When SnSiO4 in P321 is calculated with rigid-ion Morse (force field), the volume is 20 Å3/atom.